formula; symmetry; case; method; remark; result
Mg2Ru5B4; Pbam, #55; (100) surface plane; r²SCAN; on (100), O next to Mg, H to Ru; EFS(H2O dissociation, adjacent fragments, r²SCAN) -1.86 eV
NdCoAsH; P4/nmm, #129; (001) surface plane; r²SCAN; -; electron work function 3.7 eV